Simulation summary

crystal & system & method & remark & result \\
\hline
the reaction Ru(acac)2* + O* → Ru(CH3C(O)CHC(CH2)O)(acac)* + OH* on Ru(0001) & acac: acetylacetonate & RPBE//rev-vdW-DF2 & this method puts whole depositions too far uphill & ΔE of reaction with adsorbates at infinite separation 0.12 eV \\
amorphous SiO2 with 4.1 OH per nm² & reaction [C4H9O3P]H* + Hf(MeCp)2Me(OMe) → [C4H9O3P]Hf(MeCp)2(OMe)* + CH4 (Hf(MeCp)2Me(OMe) = methoxo(methyl)bis(methylcyclopentadienyl)hafnium) at a full inhibitor layer of butylphosphonic acid (bound by BuPO3H2 + OH* → PC4H10O3* + H2O; 3.4 per nm²), 1.45 nm² cell & r²SCAN+rVV10 & not checked against measurements; a spectator ligand has slipped on or left its metal; one patch of a glass that a learned potential made; the separated products may be too high; the slab has a lower form & reaction energy to the fully separated products, referenced to the separated reactants -1.28 eV \\
the reaction NH3* + F* → NH2* + HF* on Mo(110) & - & rev-vdW-DF2 & not checked against measurements & ΔE of reaction with adsorbates at infinite separation 0.85 eV \\